Computed values

PBE gives MgMnO2 (magnesium manganese oxide) (Cm) (in the MgCoO2 lattice) a mean distance to the nearest neighbour of 1.960 Å and a mean distance from the Mn site to its 4 nearest neighbours of 2.005 Å.

r2SCAN gives phenacite-type Ge3N4 a volume of 12.3 Å³ per atom.

r2SCAN predicts that V6CuNi intermetallic (Pm-3) (remark: doubtful: it includes the strain energy of another functional's geometry) has a formation energy of -0.06 eV per atom.

PBE gives ordered TaWSe3.5Te0.5 (P1) (remark: doubtful) a density of states within about 0.4 eV of the Fermi level of 0.482 states/eV per atom.

rigid-ion Morse (force field) predicts that Ba2ZrTiO6 (P4/mmm) (+1% uniaxial strain along [001]) has an energy relative to the unstrained cell of 1.037 meV/atom and a uniaxial stress, positive in tension of 2.367 GPa.

mBJ gives SnHfSi2O8 (Pm) (Pm chemical order, 44% hetero-pairs) (remark: doubtful: a label or description may not fit the structure that was computed) a theoretical band gap of 3.93 eV.

PBEsol gives CoPt2Cu (R3m) a Drude plasma energy (along c) of 4.893 eV, a resistivity times mean free path, ρλ (mean over directions) of 7.121 10⁻¹⁶ Ω m², a resistivity times mean free path, ρλ (in the basal plane) of 5.825 10⁻¹⁶ Ω m² and a resistivity times mean free path, ρλ (along c) of 12.84 10⁻¹⁶ Ω m².

As measured, Si3N4 (amorphous) has an electron mass of 0.5 m_e (film, approximate value). r2SCAN+D3(BJ) predicts that spinel Si3N4 (+1.6% equibiaxial strain in (110)) has a mean electron effective mass of 0.38 electron masses.

MACE-MPA-0 (machine-learned potential) predicts that Rb2FBr (P4/mbm) (under uniaxial strain of -0.5% in the [100] direction) has an energy relative to the unstrained cell of 0.067 meV/atom and a uniaxial stress, positive in tension of -0.138 GPa.

PBEsol predicts that AgInSeS (I212121) (on the lattice of AgGaSeS) has a theoretical smallest direct gap of 0.280 eV.

PBE predicts that rutile FeF2 (under uniaxial strain of +1% in the [001] direction) has a mean transverse strain of -0.396 %.

PET-OMAD-S (machine-learned potential) predicts that Li2Cd5 (P4/mbm) (remark: without LO-TO splitting) has a highest zone-center phonon frequency of 313 cm⁻¹.